DFT results

PBEsol gives the (110) facet of Ni₈Ir₂Fe (space group C2/m, monoclinic) (6.8 Å film) a total magnetic moment per atom of 0.75 μB per atom.
PBEsol gives FeNaCs₂H₆ (space group P3̄m1, trigonal) a total magnetic moment per atom of 0.10 μB per atom.
PBEsol predicts that a (001) film of RhPt2 (about 12 Å thick, with Pd for the outermost Pt) has a DOS within ~0.2 eV of EF of 1.797 states/eV per atom.
r2SCAN gives Au_Ag[0] in Zn₂AgAu₂Sr (space group P3̄m1, trigonal) (36-atom cell) a mean outward relaxation of the nearest neighbours around the defect of 0.002 Å and a largest displacement magnitude among host-lattice atoms of 0.039 Å.
LDA (VWN) gives the (110) facet of MoV (space group Pm3̄m, cubic) (8.6 Å film) a DOS within ~0.2 eV of EF of 0.978 states/eV per atom.
WC predicts that V_Rb[0] in NbNaRb₂OF₅ (space group I4mm, tetragonal) (30-atom cell) (remark: doubtful: the average over energy may be far from the value at the Fermi level itself, and can even change the other way) has a DOS within ~0.4 eV of EF of 0.293 states/eV per atom.
LDA gives Hf_Ga in spinel Ga₂ZnO₄ (1 in 8) (remark: doubtful: it includes the strain energy of another functional's geometry) a ΔE_sub of -1.98 eV.
PBEsol predicts that the (11-20) surface of Ir2BiO6 (space group P-31m) (10.6 Å film) (remark: not the ground state) has a total magnetic moment per atom of 0.06 μB per atom.
HSE06 gives the (010) facet of Cd₃MgTe₄ (space group Cm, monoclinic) (11.5 Å film) an EA of 3.48 eV.
PBEsol predicts that a neutral Ti-on-Hf antisite (next to 2 C and 4 N) in Hf3TiC2N2 (space group P4/mmm) (32-atom cell, from the pure elements) has a formation energy of 0.38 eV.
HSE03 gives the (100) surface of ScRh2Si2 (space group I4/mmm) (7.9 Å film) a calculated electronic band gap of 0.00 eV.
r2SCAN+D4 predicts that the (010) facet of La₆P₅S (space group C2/m, monoclinic) (18.9 Å film) has a DOS within ~0.2 eV of EF of 0.263 states/eV per atom.
SevenNet-l3i5 (machine-learned potential) predicts that the (110) facet of Al₂SiSe (space group I4̄2d, tetragonal) (8.0 Å film) has a specific surface energy of 0.55 J m-2.
HSE06 gives Li substituting for Si in hexagonal diamond Si (space group P63/mmc) (1 in 48) a largest atomic spin magnetic moment of 0.063 μ_B.
PBEsol+DMFT predicts that the (001) facet of Ni₇Pt₅ (space group C2/m, monoclinic) (5.5 Å film) has a maximum dynamically screened moment of a d shell in the paramagnetic state of 0.872 μ_B, a largest instantaneous d-shell moment m_inst of 1.060 μ_B and a quasiparticle mass enhancement of 4.225.
LDA gives a (010)-oriented slab of Mo₂V (about 11 Å thick ({110} on the underlying cubic axes), with Cr for the outermost V) a DOS within ~0.2 eV of EF of 0.845 states/eV per atom.